Simulation summary

amorphous Al2O3 surface bearing 7.2 OH groups per nm², reaction [C2H5O]* + MoCl5 → Cl* + [C2H5O]MoCl4 at a full inhibitor layer of ethanol (bound by EtOH + OH* → C2H5O* + H2O; 5.4 per nm²), cell footprint 1.11 nm²; rev-vdW-DF2//r²SCAN+rVV10 (remark: not checked against measurements; in the adsorbed product the ligand only bridges to the surface; one patch of a glass that a learned potential made; the slab has a lower form); reaction energy (from the separated reactants to the adsorbed products) -1.61 eV
free-standing (001) slab of polar orthorhombic (Pca21) ZrO2 with 4 cation layers, polarization along c, 1 OH⁻ adsorbed on the positive surface and 1 H⁺ on the negative surface per 27 Å² cell; r²SCAN+rVV10 (remark: not checked against measurements); surface stress along the cell's 5.06 Å edge (positive if tensile) 1.79 N/m; surface stress perpendicular to the cell's 5.06 Å edge (positive if tensile) -0.48 N/m; magnitude of the shear surface stress along the cell's 5.06 Å edge 2.37 N/m